Computed values

Cu2MgGeSe4 [I-42m] | hybrid DFT (HSE06) | theoretical band gap: 1.26 eV